DFT results

Q: What does r2SCAN give for an O atom (bonded to 2 Ga and 1 Zn; 2.99 Å from the defect) at an O vacancy holding two H (charge 0; as two H on metals; the missing O was bonded to 1 In, 1 Ga and 1 Zn; nearest metals Zn at 2.1 Å, In at 2.1 Å, Zn at 2.7 Å, Ga at 3.0 Å and Ga at 3.1 Å) in amorphous phase of InGaZnO$_4$ (3 K/ps quench) (remark: not checked against measurements; a learned potential made the glass; with the core hole its sign may differ)?
A: The initial-state O 1s binding-energy shift (relative to its element's mean in the defect-free film) is -0.46 eV and the initial-state O 1s binding-energy shift (relative to the same atom without the defect) is -0.07 eV.